| crystal | space group | functional | incompressibility [GPa] |
|---|---|---|---|
| Ge₃SnSi₂N₈ | Pm | MACE-MPA-0 (machine-learned potential) | 169 |
| PtZrSi₂ | Pmn2₁ | MACE-MPA-0 (machine-learned potential) | 151 |